Calculations on the aqueous SiH<sub>2</sub>(GeH<sub>3</sub>)-GeH<sub>3</sub> + F⁻ reaction (Si–Ge cleavage, SiGe cluster model) (3 extra explicit H2O, [etchant] = 1 M, associative pathway) with ωB97M-V/SMD//B3LYP-D4 (remark: this method missed its lab check; ωB97M-V's barriers for Ge and SiGe are far above those from measured etch rates) yield a ΔG‡ at 25 °C (maximum rise in G from the reactants or any prior minimum) of 77.5 kJ mol⁻¹, a decadic logarithm of the Eyring–Polanyi rate per bond in s⁻¹ at 25 °C with etchant at 1 mol dm⁻³ of -0.8 and a log10 of the bimolecular Eyring rate constant per bond (L mol⁻¹ s⁻¹, 25 °C, dilute limit) of -0.8.
With LDA on r²SCAN+rVV10 geometries, we obtain for a (-201)-oriented freestanding β-Ga<sub>2</sub>O<sub>3</sub> (C2/m) film 6 cation layers thick (12.2 × 3.0 × 5.8 Å cell setting, 2×1 lateral supercell, uptake of 2 H<sub>2</sub>O per 45 Å² of each surface) (remark: not checked against measurements; sensitive to the arrangement of H) an abs. face-to-face vacuum-level offset of 0.01 eV.
With ωB97M-V//ωB97X-D3(BJ), we obtain for the gas-phase dissociative electron attachment e⁻ + CH2=CMeCOOMe → CH3OCO⁻ + CH3CCH2 (parent molecule: methyl methacrylate) (remark: not checked against measurements) a 0 K thermochemical limit for the reaction of 3.00 eV.
With PBE0-D3(BJ) on r²SCAN+rVV10 geometries, we obtain for the reaction B-C + HF → B-F + H-C of one molecule with one B-C bond in amorphous SiBCN with 8% H (modelled as Si28B24N54C8H10) (at one 1.55 Å bond picked for a low transition state, with the attacked B bonded to 2 N and 1 C, and the leaving C to 3 B and 1 Si at angles of 93°, 99° and 105° to the bond) (remark: not checked against measurements; the glass is a bond-switching model; this glass's gap and easiest reactions may be those of defects) an energy of the pre-reaction complex relative to the gas-phase molecule and the bare glass of -0.75 eV.
With ωB97X-D3(BJ), we obtain for the gas-phase silylation Ru(C2H5)Cp(CO)2 + Si2H6 → Ru(SiH3)Cp(CO)2 + SiH3CH2CH3 a distance between the newly bonded Ru and Si atoms in the first product of 2.36 Å, a Mayer bond index for the Ru-Si bond formed in the first product of 0.90, a Hirshfeld charge of Ru in the first product of 0.25 e, a Si-C bond length in the second product (bond formed by the reaction) of 1.87 Å, a Si-C Mayer BO (bond formed, product 2) of 1.06 and a net charge on Si in the second product from Hirshfeld population analysis of 0.30 e.
Calculations on the reaction Ge-H* + SiH2Cl2 → Ge-Cl* + SiH3Cl on Si<sub>0.5</sub>Ge<sub>0.5</sub>(100)-(2×1) slab with one H adsorbed on each atom of the surface dimers (10 Pa gas pressure, 1.22 nm² cell) with transition-state theory on r²SCAN+rVV10 (remark: this method missed its lab check on sticking probabilities; one random arrangement of the alloy) yield an Arrhenius parameter E<sub>a</sub> for the rate constant from the adsorbed state at 250 °C of 1.36 eV, a log10 of the pre-exponential factor for the reaction from the adsorbed state in s⁻¹ at 250 °C of 12.3, a log10 k<sub>fwd</sub> (k<sub>fwd</sub> in s⁻¹, adsorbed reactant) at 250 °C of -0.8, a log10 of the reverse rate constant in s⁻¹ at 250 °C of 1.0 and a lg of the reactive collision probability at the surface at 250 °C of -14.6.
With rev-vdW-DF2//r²SCAN+rVV10, we obtain for the etch step (*O)2SiF2 + CHF3(g) → (*O)SiF3 + *OCHF2 (CHF3 breaking the Si-O back bond; once the site has reacted with 1 HF) on noncrystalline SiO<sub>2</sub> surface with 4.1 OH per 100 Å² (fourfold-coordinated Si, initially 1.57/1.58 Å from its F neighbors and 1.60/1.61 Å from its O neighbors, 1.61 Å bond dissociates, 1.45 nm² simulation cell) (remark: not checked against measurements; one patch of a glass that a learned potential made; one site of one small amorphous model; the surface is metastable, as it has a lower form) an energy change on adsorption of the intact reactant (negative if bound) of -0.35 eV, an energy of reaction (infinitely separated reactants to product) of -0.34 eV and a ΔE<sub>rxn</sub> (separated reactants → product, best site found) of -0.53 eV.
Calculations on an In atom (bonded to 5 O; 3.86 Å from the defect) at an O vacancy holding one H (charge -1; as H on metal; the missing O was bonded to 1 In, 1 Ga and 1 Zn; nearest metals In at 2.0 Å, Zn at 2.1 Å, Ga at 2.6 Å, Ga at 3.2 Å and Zn at 3.5 Å) in amorphous InGaZnO_x (In/Ga/Zn molar ratio 1/2/1) with r2SCAN (remark: such values missed their lab check, which had only other elements; a learned potential made the glass; metals trap two of the electrons, and in HSE06 such forms are almost never as stable as charge +1; includes a lasting rearrangement of the glass; the sign means little, as η is near 1) yield a ¹¹⁵In C_Q of 239 MHz and an asymmetry parameter η of the electric field gradient tensor of 0.99.
Calculations on an O atom (neighbours Zn at 1.92 Å (which has 4 O), Zn at 1.97 Å (4 O), Zn at 2.13 Å (4 O), In at 2.17 Å (6 O)) in amorphous InGaZnO4 of low density (5.24 g/cm³) (defect-free, quenched sample 5) with r2SCAN (remark: not checked against measurements; a learned potential made the glass) yield an O 1s XPS binding energy shift (initial-state approximation) referenced to the mean of all O sites in the defect-free film of -0.30 eV.
With ωB97M-V//ωB97X-D3(BJ), we obtain for the gas-phase dissociation Sn(OH)(acac)⁻ → Sn(acac) + OH⁻ (acac: acetylacetonato) (remark: not checked against measurements) a dissociation energy D_0 of 2.92 eV.
With RPBE//rev-vdW-DF2, we obtain for SiClF adsorbed on Si-terminated hexagonal MoSi2(10-11) (remark: the same calculation in rev-vdW-DF2 missed its lab check; some starts fell apart, so it may be short-lived) a formation energy relative to HF(g), SiH<sub>4</sub>(g), HCl(g) and H<sub>2</sub>(g) of -2.13 eV.
Calculations on SrTiO<sub>3</sub> (perovskite, 8 f.u. cell, 4 Ba in place of Sr) (one quasi-random cell, (001) film clamped to the lattice of SrRuO3, space group P42mc, pseudocubic axes a ≤ b) with r²SCAN+rVV10 (remark: not checked against measurements; for one orientation of the dopants) yield a unit cell parameter a of 3.910 Å, a unit-cell dimension b of 3.910 Å, a length of lattice vector c of 4.009 Å, a V per formula unit of 61.28 Å3 and a mean metal–anion–metal bridging angle between octahedra of 173.9 °.
Calculations on the second intermediate in the aqueous cleavage of the Si-Si bond of Si(OH)F-Si on an edge of a ten-atom cage cut from silicon and capped with H, as on a (100) face (a cluster model of silicon) by HF (3 further explicit waters, etchant at 1 mol/L, associative path; at this point: with the bond broken and a new group on the center) with ωB97M-V/SMD//B3LYP-D4 yield an IAO-derived charge of the silicon center of 1.65 e and an IAO charge q(Si) of the leaving atom of -0.37 e.
Calculations on the gas-phase reaction RhI3 + SiH4 → RhHI2 + SiH3I with PBE0-D3(BJ) (remark: not checked against measurements; a ground state's spin is unsure) yield an enthalpy change of the reaction at 298 K of -13.4 kJ mol⁻¹ and a reaction entropy ΔS<sub>r</sub> (298 K, 1 bar) of 30 J/(mol K).
Calculations on the reaction Ru(Me-amd)* + H* → Ru* + HMe-amd* on Ru(0001) (HMe-amd: N,N'-dimethylacetamidine, Me-amd: N,N'-dimethylacetamidinate) with rev-vdW-DF2 (remark: this method puts whole depositions too far uphill) yield a reaction energy for separately adsorbed reactants and products of 0.13 eV.
With r²SCAN+rVV10, we obtain for a surface W atom (bonded to H and 10 W, and to N of the adsorbate; 0.1 Å above the adsorbate-free surface's top heavy atom) beside reacted NH2 (split into NH (on W) and H (on W)) on bare W(110) (coverage 0.88 per nm²) (remark: other products may be lower) a tungsten–hydrogen bond length of 1.91 Å, a shortest W–W bond of 2.72 Å, a longest W–W bond length of 3.18 Å and an interatomic distance of the W-N bond (substrate to adsorbate) of 2.13 Å.
With r²SCAN+rVV10, we obtain for the reaction Ta-N + H2O → Ta-OH + H-N of one molecule with one Ta-N bond in glassy Ta<sub>3</sub>N<sub>5</sub> (single typical site: bond length 2.17 Å, Ta under attack with 7 N neighbors, departing N with 3 Ta neighbors and angles to the bond of 98° and 100°) (remark: this method missed its lab check on reaction energies; a learned potential made the glass; other bonds change too; the search is unsure in glasses with a metal; the molecule falls apart with no barrier; the attacked bond doesn't fully break) an energy of reaction from the separated gas molecule and glass, negative when energetically favored of -1.15 eV.
Calculations on a free-standing brookite TiO<sub>2</sub> nanosheet with (100) faces and 2 cation layers (9.2 x 5.4 x 5.1 Å reference cell for hkl, uncovered surfaces) with LDA on r²SCAN+rVV10 geometries (remark: not checked against measurements; the film left that phase as it relaxed, and what it became depends on the search) yield a slab energy in excess of the bulk crystal divided by the total area of both surfaces of 0.918 J/m² and an abs. face-to-face vacuum-level offset of 0.00 eV.
Calculations on an extra Ru atom in amorphous Zn2SiO4 (mean over cells' lowest sites) with r2SCAN (remark: not checked against measurements; a learned potential made the glass) yield a (+3/+4) transition level above the valence band of 0.45 eV, a (+2/+3) triple donor level above the valence band of 1.17 eV, a (+1/+2) double donor level above the valence band of 1.49 eV and a (0/+1) donor level above the valence band of 2.25 eV.
Calculations on the reaction Al-N + H2 → Al-H + H-N of one molecule with one Al-N bond in glassy AlN (local geometry of one site picked for a low-energy final state: 1.79 Å bond from the attacked Al (4 N ligands) to the leaving N (bound to 3 Al, angles to the bond 107° and 136°)) with PBE0-D3(BJ) on r²SCAN+rVV10 geometries (remark: barely checked against measurements; a learned potential made the glass; probably about 0.2 eV too low, to judge by coupled cluster on molecules; the search is unsure in glasses with a metal; the attacked bond doesn't fully break) yield a transition-state energy relative to the gas-phase molecule and pristine glass of 1.53 eV and a reaction barrier measured from the molecule's most stable state beside the bond of 0.52 eV.
Calculations on gaseous GaOF⁺ (doublet, cation of: fluorooxogallium) with ωB97X-D3(BJ) yield a Hirshfeld charge of the gallium atom of 1.20 e, a Hirshfeld charge of the oxygen atom of -0.05 e, a Hirshfeld charge of the fluorine atom of -0.15 e, a Ga Hirshfeld spin population of 0.05, an O Hirshfeld spin population of 0.96 and a F Hirshfeld spin population of 0.00.
Calculations on As in place of one Rh atom 1.2 Å below the Rh(110) surface (As relaxes off the site) with RPBE on rescaled rev-vdW-DF2 geometries (remark: the same calculation in rev-vdW-DF2 missed its lab check on pure metals) yield a substitution energy E<sub>sub</sub> with AsH<sub>3</sub> gas minus 3/2 H<sub>2</sub> as the As reservoir and solid Rh as the Rh reservoir of -1.54 eV and an E<sub>seg</sub> (vs. equivalent site 5.2 Å deep, negative when this site is preferred) of -1.03 eV.
With LDA, we obtain for ferroelectric HfO<sub>2</sub> (space group Pca2_1) doped with lanthanum at 12.5% of the cation sites in clusters of neighboring atoms and compensated by vacancies at 3.12% of the oxygen sites (Hf<sub>28</sub>La<sub>4</sub>O<sub>62</sub> periodic cell, no epitaxial constraint, relaxed lattice) (remark: not checked against measurements; the polar phase is strongly distorted) an a lattice parameter of 5.189 Å, a cell length b of 5.071 Å and a unit-cell dimension along the c axis of 5.121 Å.
With r²SCAN on r²SCAN+rVV10 geometries, we obtain for the 180° domain wall on the (10-10) plane in wurtzite Al<sub>0.926</sub>Mg<sub>0.037</sub>Ti<sub>0.037</sub>N (zigzag IDB* wall, 1 random configuration, cell size 216 sites) (remark: not checked against measurements) a domain-wall energy of 224 mJ/m² and a mean domain-wall motion barrier (rigid planar wall, one step) of 481 mJ/m².